HfZr2MoO8 in Pmm2 was studied in PET-OMat-S (machine-learned potential), where its lowest zone-centre optic mode frequency (negative when imaginary) equals 60.04 1/cm. Within PET-OMat-S (machine-learned potential), GeSi7 in Pmm2 (at 3 GPa) is found to have a lowest zone-centre optic mode frequency (negative when imaginary) of 108.8 1/cm. Within DFT (r2SCAN), VSiC₂ in #156 is found to have a lowest zone-centre optic mode frequency (negative when imaginary) of 115.2 1/cm. CdZn₄S₅ in #160 was studied in DFT (PBEsol), where its lowest zone-centre optic mode frequency (negative when imaginary) equals 39.16 1/cm. Zn₄S₂SeTe in #156 was studied in Stillinger-Weber (force field), where its lowest zone-centre optic mode frequency (negative when imaginary) equals 53.23 1/cm. SiGe in #51 (+2.4% (100) biaxial strain) was studied in PET-MAD-S 1.6 (machine-learned potential), where its lowest zone-centre optic mode frequency (negative when imaginary) equals 115.5 1/cm. Within MACE-MPA-0 (machine-learned potential), MgPdF4 in Cmmm is found to have a lowest zone-centre optic mode frequency (negative when imaginary) of 64.02 1/cm. wurtzite AlP in P63mc (+2% biaxial strain in the (0001) plane, other dimensions held) was studied in DFT (PBEsol), where its lowest zone-centre optic mode frequency (negative when imaginary) equals 103.9 1/cm and its direction-averaged optical dielectric constant equals 8.470. In the lab, unstrained AlP (F-43m) shows an electronic permittivity of 7.5 (300 K). Within PBE+D3(BJ)+SOC, S in #152 is found to have a lowest zone-centre optic mode frequency (negative when imaginary) of 157.6 1/cm. Within PET-OMat-S (machine-learned potential), CoPtGeSi in Pm is found to have a lowest zone-centre optic mode frequency (negative when imaginary) of 74.54 1/cm. Al₆P₂As₃Sb in #8 (uniaxially strained by +0.8% along [001]) was studied in GFN1-xTB (tight binding), where its lowest zone-centre optic mode frequency (negative when imaginary) equals 47.93 1/cm. HfPt₆Si₆ in #191 was studied in PET-OMat-S (machine-learned potential), where its lowest zone-centre optic mode frequency (negative when imaginary) equals -95.21 1/cm. Within PET-MAD-S 1.6 (machine-learned potential), MgHgSe₂ in #160 is found to have a lowest zone-centre optic mode frequency (negative when imaginary) of 36.90 1/cm. SnGeSeTe in P4mm was studied in DFT (PBEsol), where its lowest zone-centre optic mode frequency (negative when imaginary) equals 35.58 1/cm. ErNbO2 in R-3m was studied in MACE-MPA-0 (machine-learned potential), where its lowest zone-centre optic mode frequency (negative when imaginary) equals 93.41 1/cm. Within MACE-MPA-0 (machine-learned potential), TiMoCo₆ in #187 is found to have a lowest zone-centre optic mode frequency (negative when imaginary) of 116.8 1/cm. Within Stillinger-Weber (force field), Cd2SSe in P3m1 (at 2 GPa) is found to have a lowest zone-centre optic mode frequency (negative when imaginary) of 86.12 1/cm. gamma-SnF₂ (+1% (001) biaxial strain) was studied in DFT (PBEsol), where its lowest zone-centre optic mode frequency (negative when imaginary) equals 41.94 1/cm, its direction-averaged optical dielectric constant equals 3.629, its mean long-wavelength refractive index equals 1.905 and its double refraction (n_e − n_o) equals 0.005. A 2D sheet of LiSbSe₂ was studied in DFT (PBE), where its lowest zone-centre optic mode frequency (negative when imaginary) equals -63.68 1/cm. Within PET-MAD-S 1.6 (machine-learned potential), In₆AsSb₅ in #8 is found to have a lowest zone-centre optic mode frequency (negative when imaginary) of 36.80 1/cm. TiPdSi2 in P4/mmm was studied in DFT (PBEsol), where its lowest zone-centre optic mode frequency (negative when imaginary) equals 87.32 1/cm. Within PW91, GaAlPSb in #25 is found to have a lowest zone-centre optic mode frequency (negative when imaginary) of 78.01 1/cm. HfW₂GeO₈ in #123 was studied in SevenNet-l3i5 (machine-learned potential), where its lowest zone-centre optic mode frequency (negative when imaginary) equals -158.9 1/cm. Within rev-vdW-DF2, InS in #194 is found to have a lowest zone-centre optic mode frequency (negative when imaginary) of 24.27 1/cm. TiPtS₂Se₂ in #10 was studied in rev-vdW-DF2, where its lowest zone-centre optic mode frequency (negative when imaginary) equals -195.5 1/cm. Within PBE+D3(BJ), trigonal Se in P3221 (-3.6% biaxial strain in the (10-10) plane) is found to have a lowest zone-centre optic mode frequency (negative when imaginary) of 131.5 1/cm. Within DFT (PBEsol), a 2D sheet of WTe₂ (isotropic in-plane strain of +1%) is found to have a lowest zone-centre optic mode frequency (negative when imaginary) of 121.8 1/cm. Within MACE-MPA-0 (machine-learned potential), LaGdRu₆Sn₄ in #191 is found to have a lowest zone-centre optic mode frequency (negative when imaginary) of -77.03 1/cm. Within r2SCAN+rVV10, 1T-HfSe₂ in #164 is found to have a lowest zone-centre optic mode frequency (negative when imaginary) of 105.1 1/cm. GaAlAsSb in #160 (-2% (0001) biaxial strain) was studied in DFT (PBE), where its lowest zone-centre optic mode frequency (negative when imaginary) equals 54.95 1/cm. MgSnCSe in R3m (-1.6% uniaxial strain along [11-20]) was studied in MACE-MPA-0 (machine-learned potential), where its lowest zone-centre optic mode frequency (negative when imaginary) equals 89.35 1/cm. Cu₂In₂SeS₃ in #5 was studied in DFT (PBEsol), where its lowest zone-centre optic mode frequency (negative when imaginary) equals 66.50 1/cm.